{"formula": "C₁₆H₁₄FeN₂O₄S", "sg": "P1̄, triclinic", "case": "57Fe Mössbauer resonance", "xc": "r2SCAN+rVV10", "δIS (Fe, rel. to α-Fe) [mm/s]": -0.16, "quadrupolar splitting for Fe [mm/s]": 0.60, "Fe-site Vzz [×10²¹ V/m²]": 3.19, "asymmetry parameter η of the Fe EFG tensor": 0.91}